DFT results

cubic RbPbI3 (Pm-3m) (on the lattice of CsPbI3) was studied in AM05, where its hole effective mass (harmonic mean over directions) equals 0.137 m_0. Within GLLB-SC, an isolated sheet of Al1 Cl3 (in-plane strain: -1%, biaxial) (remark: doubtful) is found to have a hole effective mass (harmonic mean over directions) of 1.921 m_0. Within DFT-PBEsol, InGaAlN3 (P3m1) (+1.2% uniaxial strain along [11-20]) is found to have a hole effective mass (harmonic mean over directions) of 0.544 m_0, a strain energy of 1.203 meV atom⁻¹ and an axial stress under uniaxial loading (tensile positive) of 2.666 GPa. Al1 N4 Sc3 (P-43m) (-1.5% strain applied along the [110] axis) was studied in GLLB-SC, where its hole effective mass (harmonic mean over directions) equals 2.272 m_0. Within DFT-PBE, Na1 Rb5 Se3 (P-62m) (remark: doubtful) is found to have a hole effective mass (harmonic mean over directions) of 0.774 m_0. Within vdW-DF-C09, B1 N2 Sb1 (Amm2) is found to have a hole effective mass (harmonic mean over directions) of 1.577 m_0. Mg1 O6 Zn5 (Cm) (biaxially strained by +1.6% in the (001) plane) was studied in DFT-PBE, where its hole effective mass (harmonic mean over directions) equals 0.566 m_0, its strain energy equals 3.918 meV atom⁻¹ and its mean in-plane stress (negative in compression) equals 3.179 GPa. Mo2 Re1 S8 Ta1 (Pmm2) was studied in r2SCAN+D3(BJ), where its hole effective mass (harmonic mean over directions) equals 0.734 m_0. Within DFT-PBEsol, Hf1 O6 Sr2 Ti1 (Pmm2) (+0.75% strain applied along the [100] axis) (remark: doubtful) is found to have a hole effective mass (harmonic mean over directions) of 1.305 m_0. Within WC, Al2 Nb1 O8 Ta1 (Cm) (biaxially strained by +0.75% in the (001) plane) (remark: doubtful) is found to have a hole effective mass (harmonic mean over directions) of 2.857 m_0. Within DFT (LDA), delafossite LuAgO2 is found to have a hole effective mass (harmonic mean over directions) of 0.623 m_0. Al2 As1 P1 (P-4m2) was studied in DFT-PBEsol, where its hole effective mass (harmonic mean over directions) equals 0.281 m_0. Within DFT-r2SCAN, antifluorite K2O (remark: doubtful) is found to have a hole effective mass (harmonic mean over directions) of 4.434 m_0. Ge4 S3 Se5 (C2) (biaxially strained by +1% in the (001) plane) was studied in DFT (LDA) (remark: doubtful), where its hole effective mass (harmonic mean over directions) equals 1.592 m_0. YSc2In2N5 (P1) was studied in DFT-PBE, where its hole effective mass (harmonic mean over directions) equals 0.841 m_0. Al2 As1 In1 P2 (P3m1) ([1-100]–[11-20] shear strain: +1.12%) was studied in DFT-PBE, where its hole effective mass (harmonic mean over directions) equals 0.221 m_0, its strain energy equals 0.378 meV atom⁻¹ and its shear stress equals 0.460 GPa.